| compound | system | theory | remark | C_Q (e²qQ/h) of ¹¹⁵In [MHz] |
|---|---|---|---|---|
| amorphous InGaZnO4 of low density (4.75 g/cm³) | In atom (bonded to 5 O; 3.33 Å from the defect) at interstitial H (charge -1; as a hydroxyl; nearest metals Ga at 2.5 Å, Zn at 2.5 Å, Ga at 2.9 Å, Zn at 2.9 Å and Zn at 3.2 Å) | HSE06 on r2SCAN geometries | such values missed their lab check, which had only other elements; a learned potential made the glass; metals trap two of the electrons, and in HSE06 such forms are almost never as stable as charge +1; includes a lasting rearrangement of the glass | 386 |